Calculations on In impurity in dinickel silicide (#62) (chemical-potential range limited by precipitation of the pure elements or by vacancies forming spontaneously, without other compounds as competing phases) with RPBE on r2SCAN geometries (remark: not checked against measurements) yield an activation energy for interstitial diffusion at equilibrium under Ni-rich conditions, referenced to the most stable site of 6.02 eV and an activation energy for interstitial diffusion at equilibrium under Si-rich conditions, referenced to the most stable site of 4.47 eV.
With optB86b-vdW on r2SCAN geometries, we obtain for Zn impurity in hafnium monocarbide (#225) (chemical-potential range limited by precipitation of the pure elements or by vacancies forming spontaneously, without other compounds as competing phases) (remark: not checked against measurements) an activation energy for interstitial diffusion at equilibrium under Hf-rich conditions, referenced to the most stable site of 5.81 eV and an activation energy for interstitial diffusion at equilibrium under C-rich conditions, referenced to the most stable site of 4.39 eV.
With PBEsol on r2SCAN geometries, we obtain for Sb impurity in titanium monocarbide (#225) (chemical-potential range limited by precipitation of the pure elements or by vacancies forming spontaneously, without other compounds as competing phases) (remark: not checked against measurements) an activation energy for interstitial diffusion at equilibrium under Ti-rich conditions, referenced to the most stable site of 8.65 eV and an activation energy for interstitial diffusion at equilibrium under C-rich conditions, referenced to the most stable site of 9.18 eV.
With PBEsol on r2SCAN geometries, we obtain for Sn impurity in niobium subnitride (#162) (chemical-potential range limited by precipitation of the pure elements or by vacancies forming spontaneously, without other compounds as competing phases) (remark: not checked against measurements; a lower, disordered structure isn't counted; this route is in doubt) an activation energy for interstitial diffusion at equilibrium under Nb-rich conditions, referenced to the most stable site of 5.95 eV and an activation energy for interstitial diffusion at equilibrium under N-rich conditions, referenced to the most stable site of 7.55 eV.
Calculations on Mg impurity in titanium disilicide (#63) (chemical-potential range limited by precipitation of the pure elements or by vacancies forming spontaneously, without other compounds as competing phases) with DFT (r2SCAN) (remark: not checked against measurements) yield an activation energy for interstitial diffusion at equilibrium under Ti-rich conditions, referenced to the most stable site of 6.13 eV and an activation energy for interstitial diffusion at equilibrium under Si-rich conditions, referenced to the most stable site of 5.42 eV.
Calculations on dissolved Ir in Pd2Si (P-62m) (rich limits set by the pure elements or spontaneous vacancies, ignoring other compounds) with PBEsol on r2SCAN geometries (remark: not checked against measurements; this route is in doubt) yield an activation energy for interstitial diffusion at equilibrium under Pd-rich conditions, referenced to the most stable site of 2.86 eV and an activation energy for interstitial diffusion at equilibrium under Si-rich conditions, referenced to the most stable site of 4.01 eV.
With optB86b-vdW on r2SCAN geometries, we obtain for Fe impurity in iridium dioxide (#136) (chemical-potential range limited by precipitation of the pure elements or by vacancies forming spontaneously, without other compounds as competing phases) (remark: not checked against measurements) an activation energy for interstitial diffusion at equilibrium under Ir-rich conditions, referenced to the most stable site of 3.66 eV and an activation energy for interstitial diffusion at equilibrium under O-rich conditions, referenced to the most stable site of 6.50 eV.
With RPBE on r2SCAN geometries, we obtain for dissolved Sn in V2N (P-31m) (rich limits set by the pure elements or spontaneous vacancies, ignoring other compounds) (remark: not checked against measurements) an activation energy for interstitial diffusion at equilibrium under V-rich conditions, referenced to the most stable site of 5.12 eV and an activation energy for interstitial diffusion at equilibrium under N-rich conditions, referenced to the most stable site of 6.39 eV.
With optB86b-vdW on r2SCAN geometries, we obtain for Au impurity in trinickel silicide (#221) (chemical-potential range limited by precipitation of the pure elements or by vacancies forming spontaneously, without other compounds as competing phases) (remark: not checked against measurements) an activation energy for interstitial diffusion at equilibrium under Ni-rich conditions, referenced to the most stable site of 4.72 eV and an activation energy for interstitial diffusion at equilibrium under Si-rich conditions, referenced to the most stable site of 5.10 eV.
With PBEsol on r2SCAN geometries, we obtain for Re impurity in vanadium mononitride (#187) (chemical-potential range limited by precipitation of the pure elements or by vacancies forming spontaneously, without other compounds as competing phases) (remark: not checked against measurements; this route is in doubt) an activation energy for interstitial diffusion at equilibrium under V-rich conditions, referenced to the most stable site of 12.22 eV and an activation energy for interstitial diffusion at equilibrium under N-rich conditions, referenced to the most stable site of 14.98 eV.
Calculations on In impurity in zirconium disilicide (#63) (chemical-potential range limited by precipitation of the pure elements or by vacancies forming spontaneously, without other compounds as competing phases) with optB86b-vdW on r2SCAN geometries (remark: not checked against measurements) yield an activation energy for interstitial diffusion at equilibrium under Zr-rich conditions, referenced to the most stable site of 5.91 eV and an activation energy for interstitial diffusion at equilibrium under Si-rich conditions, referenced to the most stable site of 4.91 eV.